First-principles data

SrPd2Sb2 (P4/nmm), (1 1 2) surface plane by r2SCAN+rVV10 -> surface energy 0.9 J m-2